Simulation summary

With r²SCAN, we obtain for KLi2Sb(100) surface (Pmmn) (14.2 Å film) an electron affinity (EA) of 2.43 eV.
Calculations on a lead-for-tin substitution (PbSn) in Y6NiSn2 (P-62m) (1 in 6) with vdW-DF2 yield an electronic DOS in a window of about ±0.4 eV centered on the Fermi energy of 1.364 states/eV per atom.
With HSE12, we obtain for Mn3Co(110) surface (P4/mmm) (3.9 Å film) (remark: doubtful) a vacuum work function of 3.65 eV.
With GGA-PBEsol, we obtain for SrAu3In3 (Pmmn) (remark: doubtful) an electronic DOS in a window of about ±0.4 eV centered on the Fermi energy of 0.380 states/eV per atom.
With r2SCAN+rVV10, we obtain for a neutral cobalt-site vacancy (VCo) in Rb2CoNi2S4 (Fmmm) (36-atom cell) a total magnetic moment per cell of 5 μ_B and a maximum local spin moment of 1.472 μ_B.
As measured, undoped AlN (zincblende, F-43m) has a band gap of 5.34 eV. Calculations on an antimony-for-aluminum substitution (SbAl) in cubic aluminum nitride (F-43m) (1 in 27) with HSE yield a calculated max. energy gap near EF of 3.111 eV, a calculated highest occupied to lowest unoccupied eigenvalue gap of 0.469 eV, a total magnetic moment per cell of 0.000 μ_B and a maximum local spin moment of 0.000 μ_B.
Calculations on Hf2ZrTaSi2 (Fmm2) with r²SCAN yield an average volume per atom of 18.0 Å^3/atom.
With r²SCAN, we obtain for Nb2Pd2SiGe (Pmn21) a calculated band-gap energy of 0.00 eV.
Calculations on Hf2IrPd (C2/m) with r²SCAN yield a calculated band-gap energy of 0.00 eV.
Calculations on Sr5O4(101) surface (I4/m) (8.8 Å film) with LDA yield a vacuum work function of 2.81 eV.
With mBEEF, we obtain for a chromium-for-silicon substitution (CrSi) (9-fold site) in pentatantalum trisilicide (Fmmm) (1 in 12) an electronic DOS in a window of about ±0.4 eV centered on the Fermi energy of 0.412 states/eV per atom.
Calculations on Mg4In3Ga2 (C2/m) with MS-B86bl (remark: doubtful: it includes the strain energy of another functional's geometry) yield a formation energy of -0.11 eV per atom.